{"compound": "In₂PSb", "space_group": "Amm2, #38", "method": "GGA-PBEsol", "V/N [Å³/atom]": 24.5}
{"compound": "TaCoGe", "space_group": "P-43m", "method": "r²SCAN", "V/N [Å³/atom]": 16.0}
{"compound": "Al₄PSb₃", "space_group": "P4̄3m, #215", "method": "HSE", "V/N [Å³/atom]": 26.9}
{"compound": "Pd₂Pt₇", "space_group": "P3̄1m, #162", "method": "PET-OMat-S (machine-learned potential)", "V/N [Å³/atom]": 15.5}